Simulation summary

Au2 Pt1 (No. 12) was studied in HSEsol, where its density of states within about 0.2 eV of the Fermi energy equals 0.335 states/eV per atom.
Within DFT (r2SCAN), Cu1 Mo2 Nb1 (No. 40) is found to have a density of states within about 0.2 eV of the Fermi energy of 1.021 states/eV per atom.